DFT (PBEsol) gives diffusion of the Si vacancy along the coincidence interface of Si-terminated CoSi2(111) with Ti(0001) (7:12 coincidence cell, rotation angle 10.9°, Ti strained by -2.2% and -2.2%) (remark: the same calculation in r2SCAN missed its lab check; an idealized interface; metastable, as the host can rebuild around the defect; not relaxed in its magnetic state; the interface was relaxed in a higher electronic state) a segregation energy relative to the same defect in bulk CoSi2 (negative = favourable) of -0.66 eV.
DFT (PBEsol) predicts that diffusion of the interstitial H along the coincidence interface of Si-terminated CoSi2(111) with N-terminated WC-type TaN(0001) (matched at 7:12 surface cells, rotated by 10.9°, TaN strained by -2.2% and -2.2%) (remark: the same calculation in r2SCAN missed its lab check; an idealized interface; a lower structure may exist; the clean interface may be only metastable) has a segregation energy relative to the same defect in bulk CoSi2 (negative = favourable) of -0.78 eV.